Simulation summary

Q: What does r²SCAN+rVV10 give for an N atom (in C4H12N2Si; bonded to 2 C and Si) of reacted SiH2(NMe2)2 (split into C4H12N2Si (on Al and Ru) and 2 × H (on Ru)) on clean RuAl(110) (adsorbate coverage of 1.00 per nm²) (remark: other products may be lower)?
A: The shortest bond length N-C is 1.45 Å, the longest bond length N-C is 1.46 Å, the bond length N-Si is 1.73 Å and the height above the adsorbate-free surface's top heavy atom is 3.3 Å.

Task: estimate the harmonic transition-state theory on rev-vdW-DF2 result for dissociation of adsorbed CH$_3$O into CH$_3$* and O* on Si-terminated NiSi$_2$(111) (remark: this method missed its lab check on barriers).
Answer: log10 of the forward rate constant in s⁻¹ (200 °C) -10.0, log10 of the forward rate constant in s⁻¹ (300 °C) -5.8, log10 of the forward rate constant in s⁻¹ (400 °C) -2.9 and log10 of the backward rate constant in s⁻¹ (300 °C, per site at unit coverages) -8.1

Task: estimate the ωB97M-V/SMD//B3LYP-D4 with 12 explicit outer waters result for [Ru(S$_2$O$_3$)(H$_2$O)$_5$]⁺(aq) (octahedral, doublet, ligand bound by 1 S; ligand, in any protonation state: thiosulfate).
Answer: total intrinsic atomic orbital charge on the outer waters 0.51 e

Q: What does ωB97M-V/SMD//B3LYP-D4 give for the reaction SiH$_2$(OH)-Si(OH)$_3$ + H2O (Si-Si cleavage, aqueous, Si cluster model) (3 additional explicit water molecules, pure water, associative mechanism) (remark: this method missed its lab check)?
A: The Gibbs energy barrier at 25 °C (largest rise from the reactants or any minimum reached first) is 109.1 kJ/mol and the log10 of the Eyring rate per bond in s⁻¹ (25 °C, in pure water) is -6.3.

Task: estimate the HSE06 ΔSCF on r²SCAN geometries result for a Ga atom (neighbours O at 1.81, 1.85 and 1.99 Å; H at 1.55 Å; nearest metal Zn at 2.70 Å; 1.55 Å from the defect) at interstitial H (charge -1; as H on metal; nearest metals Ga at 1.6 Å, Zn at 3.0 Å, In at 3.0 Å, Zn at 3.1 Å and Ga at 3.2 Å) in a-InGaZnO$_4$ (cooling rate 270 K/ps) (remark: not checked against measurements; a learned potential made the glass; usually not the lowest form at this charge; includes a lasting rearrangement of the glass; without the cell's charged background, about 0.2 eV higher per unit of positive charge).
Answer: core-level Ga 2p binding-energy shift (relative to its element's mean in the defect-free film) -0.26 eV

Task: estimate the HSE06 on r²SCAN+rVV10 geometries result for a 3-layer stack of WSi2N4 in AbBcBbA BaAcAaB AbBcBbA stacking (registry given bottom first, anions in caps) (remark: not checked against measurements).
Answer: valence band maximum relative to the vacuum above (at Γ) -5.491 eV, share of the valence band maximum on layer 1 from the bottom 22 %, share of the valence band maximum on layer 2 from the bottom 56 %, share of the valence band maximum on layer 3 from the bottom 22 %, conduction band minimum relative to the vacuum above (at K) -2.826 eV and share of the conduction band minimum on layer 1 from the bottom 11 %

Task: estimate the r²SCAN+rVV10 result for a gain peak (mostly the rock of CH3 bonded to N; the lower in wavenumber of 2 such) in the infrared difference spectrum (after less before, reacting groups only, field normal to the surface, 20 cm-1 line width) of the step O-H* + SiMe3(NMe2) → O-SiMe2(NMe2)* + CH4 on a-SiO$_2$ (4.1 OH/nm²) (slab model with a cell area of 1.5 nm²) (remark: not checked against measurements; one small patch, and a learned potential made the glass; noisy force constants; the product may have lower forms).
Answer: infrared intensity gained (per cell, as that of one line of the same height) 31 km/mol

Task: estimate the PBEsol result for diffusion of the Re$_\text{Mo}$-Va$_\text{Mo}$ complex in body-centered cubic Mo (path: the lowest for long-range travel) (remark: a rival form or path lies close; this method missed its lab check).
Answer: migration barrier at a hydrostatic volume change of -1.5% 1.534 eV, migration barrier at a hydrostatic volume change of +1.5% 1.540 eV, migration barrier at -2% biaxial strain in the (110) plane in the most favourable orientation 1.455 eV, migration barrier at +2% biaxial strain in the (110) plane in the most favourable orientation 1.457 eV, migration barrier at -1% strain under uniaxial stress along [100] in the most favourable orientation 1.535 eV and migration barrier at +1% strain under uniaxial stress along [100] in the most favourable orientation 1.541 eV